Simulation summary

r2SCAN+SOC run on Al₄Cu₂WNb (C2, #5) (remark: doubtful: it includes the strain energy of another functional's geometry) finished: formation energy = -0.11 eV/atom
PBEsol run on SrPdP2O6 (R3) finished: formation energy = -1.91 eV/atom
HSE06 run on Sc₂CS (R-3m, #166) (remark: doubtful: it includes the strain energy of another functional's geometry) finished: formation energy = -1.52 eV/atom
PBEsol run on PbSnFe (Ima2, #46), FM ordering finished: formation energy = 0.15 eV/atom
PBEsol run on NbCrBa₂O₆ (Fm-3m, #225) (remark: not the ground state) finished: formation energy = -2.86 eV/atom
SevenNet-l3i5 (machine-learned potential) run on In₅CuNi₂ (Imm2, #44) finished: formation energy = 0.00 eV/atom
r2SCAN run on Hg₄SeSTe₂ (I-4, #82) finished: formation energy = -0.20 eV/atom
HSE06 run on rhombohedral perovskite AlBiO₃ finished: formation energy = -2.13 eV/atom
r2SCAN+D3(BJ) run on C₂H₅F₆N₂Sb (P2₁/c, #14) finished: formation energy = -1.28 eV/atom
PET-OMat-S (machine-learned potential) run on NiCo2Sn2 (Pmma) finished: formation energy = -0.10 eV/atom
PBEsol run on SrP₆ (Fddd, #70) finished: formation energy = -0.20 eV/atom
OFR2 run on Zn2SnSe4 (I-4) (remark: doubtful: it includes the strain energy of another functional's geometry) finished: formation energy = -0.57 eV/atom
PBEsol run on K2TeI2Br2 (Amm2) finished: formation energy = -1.13 eV/atom
PBEsol run on Al₄RhLaSi₂ (P4/mmm, #123) finished: formation energy = -0.66 eV/atom
optPBE-vdW run on Sc₂KCl₆ (P-31m, #162) (remark: doubtful: it includes the strain energy of another functional's geometry) finished: formation energy = -2.27 eV/atom
PBEsol run on Sn₄Hg₂La₃ (C2/m, #12) finished: formation energy = -0.69 eV/atom
HSE06 run on Co₈W₃Mo (P-4m2, #115) (remark: doubtful: it includes the strain energy of another functional's geometry) finished: formation energy = 0.10 eV/atom
PBEsol run on Pd₄W₃V₅ (I4mm, #107), ordering with I4mm symmetry, 50% of pairs unlike finished: formation energy = -0.05 eV/atom
RPA@r2SCAN run on BiBaPO₆ (P312, #149) finished: formation energy = -1.90 eV/atom
vdW-DF-cx run on Pd₂TiZrSi₂ (P-4m2, #115) (remark: doubtful: it includes the strain energy of another functional's geometry) finished: formation energy = -0.70 eV/atom
PBEsol run on Ti3ZrIn2C2 (P-3m1) finished: formation energy = -0.74 eV/atom
MACE-MPA-0 (machine-learned potential) run on PbB₂Se₄ (I422, #97) finished: formation energy = -0.22 eV/atom
PBEsol run on PdVN₂ (I-42d, #122) finished: formation energy = -0.34 eV/atom
LDA run on SbBSe (R-3m) (remark: doubtful: it includes the strain energy of another functional's geometry) finished: formation energy = 0.48 eV/atom
LDA run on Al₃Pt₂Ce (P6/mmm, #191) finished: formation energy = -0.95 eV/atom
MACE-MPA-0 (machine-learned potential) run on Sr2Ni4GeP3 (Amm2) finished: formation energy = -0.73 eV/atom
r2SCAN run on AgCuLa₂Sr₂O₈ (Amm2, #38) finished: formation energy = -2.38 eV/atom
PBEsol run on La4RuAu3 (Pmm2) finished: formation energy = -0.63 eV/atom
r2SCAN+D3(BJ) run on SbS2 (C2/m), started as C2 finished: formation energy = -0.33 eV/atom
r2SCAN+D3(BJ) run on C₇H₇BrN₂O (P-1, #2) finished: formation energy = -0.26 eV/atom
r2SCAN run on SnNaSb (P6₃mc, #186) finished: formation energy = -0.32 eV/atom
OFR2 run on Cu₄CaP₂ (P4₂/mnm, #136) (remark: doubtful: it includes the strain energy of another functional's geometry) finished: formation energy = -0.48 eV/atom